compound & space group & case & method & remark & result \\
\hline
low-density a-InGaZnO$_4$ model with ρ = 5.53 g·cm⁻³ & - & O atom (of a hydroxyl; neighbours Ga at 1.95 Å (which has 4 O), Zn at 2.19 Å (4 O), In at 2.39 Å (6 O); H at 0.972 Å; 0.97 Å from the defect) at interstitial H (charge -1; as a hydroxyl; nearest metals In at 2.5 Å, Ga at 2.5 Å, Ga at 2.6 Å, Zn at 2.6 Å and In at 3.1 Å) & r2SCAN ΔSCF & a learned potential made the glass; metals trap two of the electrons, and in HSE06 such forms are almost never as stable as charge +1; includes a lasting rearrangement of the glass; without the cell's charged background, about 0.2 eV higher per unit of positive charge & oxygen 1s core-level binding energy minus its mean value in the film without defects 1.80 eV \\
β-Ga2O3 & C2/m & Be on Ga's site, charge -1, on the Ga site with 4 O at 1.84 to 1.87 Å, atom: O with 1 Be at 1.68 Å and 2 Ga at 1.92 Å, 1.7 Å from the defect & r2SCAN ΔSCF & such values missed their lab check & O 1s BE shift referenced to the same crystallographic site in the pristine host -0.94 eV; O 1s BE shift referenced to the mean over O sites in the pristine host -1.17 eV; O 1s BE shift due to initial-state effects, relative to the same lattice site in the pristine bulk -1.05 eV; screening contribution to the O 1s binding-energy shift with respect to the corresponding site in the pristine crystal 0.11 eV \\